DFT results

Within MACE-MPA-0 (machine-learned potential), Ga2NAs in P-4m2 (remark: doubtful: it relaxed to a cell whose proportions differ from the given one's by over 8%) is found to have a formation energy from the elements of -0.14 eV atom⁻¹.

ZrTiSe4 in P-4m2 (at 2 GPa) was studied in GGA-PBEsol, where its (V − V_0)/V_0 equals -2.197 %.

Within GGA-PBE, NiAg6Co5 in P3m1 is found to have an atomic volume of 14.5 Å3/atom.

Within DFT-LDA, NbLiO3 in C2/m (-0.8% axial strain in the [010] direction) (remark: doubtful) is found to have an orientationally averaged effective hole mass (harmonic average) of 1.380 mₑ.